Computed values

Within r2SCAN+rVV10, an inhibitor layer of bis(dimethylamino)dimethylsilane (bound by SiMe2(NMe2)2 + H* → SiC4H12N* + C2H7N) on a-SiO2 with a surface OH coverage of 4.1 per nm² (1.45 nm² surface unit cell, packing density 0.7 molecules/nm²) (remark: one patch of a glass that a learned potential made; the slab has a lower form) is found to have a highest occupied level of the slab (relative to vacuum) of -6.46 eV and a lowest unoccupied level of the slab (relative to vacuum) of -1.51 eV.
Within r2SCAN+rVV10, the etch step (*N)3Si(NH2) + HF(g) + HF(g) → (*N)3SiF + HF(g) + NH3(g) (HF replacing NH2, with a second HF as the proton's relay) on amorphous Si3N4 with 4.3 NH2 and 4.3 NH per nm² (at the Si that starts bonded to N at 1.72, N at 1.75, N at 1.77 and N at 1.77 Å, whose 1.72 Å bond breaks, 1.16 nm² cell) (remark: one patch of a glass that a learned potential made; one site of one small amorphous model; the surface is metastable, as it has a lower form) is found to have a highest occupied level of the slab (before the step, relative to vacuum) of -4.52 eV and a lowest unoccupied level of the slab (before the step, relative to vacuum) of -0.78 eV.
Within r2SCAN+rVV10, the etch step (*Si)3Si• + CCl4(g) → (*Si)3SiCl + CCl3(g) (the dangling bond taking Cl from CCl4) on Si(111) surface with each topmost Si atom bonded to one H atom (1.15 nm² surface cell) (remark: its k-points omit Γ, so the gap may be too wide) is found to have a highest occupied level of the slab (before the step, relative to vacuum) of -5.06 eV, a lowest unoccupied level of the slab (before the step, relative to vacuum) of -3.96 eV, a highest occupied level of the slab (after the step, with any gaseous product gone, relative to vacuum) of -5.25 eV and a lowest unoccupied level of the slab (after the step, with any gaseous product gone, relative to vacuum) of -3.83 eV.